Crystal	Space group	System	Functional	Remark	Result
CsCl-type FeAl	-	Cu dopant on an Al site, 1 out of 16	r²SCAN	doubtful	mean density of states in a window of roughly ±0.4 eV centred on EF 0.662 states/eV per atom; electron spin polarization in an energy window around EF -41.44 %; net μ_spin per cell 12.25 μ_B; largest on-site spin moment 2.312 μ_B
ordered GeSe0.5Te0.5	Pmc2_1, no. 26	isolated sheet, number of layers: 2	rev-vdW-DF2	-	cleavage energy Ecl 0.42 J m⁻²
Rh2Cu5	P-1, no. 2	neutral missing Cu atom (next to 9 Cu and 3 Rh), Cu-rich case, periodic cell with 28 atoms	r²SCAN	-	formation enthalpy 1.38 eV
Cs2Zn3S4	Ibam, no. 72	neutral missing Zn atom (site 1 of 2), relative to the pure elements, supercell of 36 atoms	SevenNet-l3i5 (machine-learned potential)	-	formation enthalpy 2.36 eV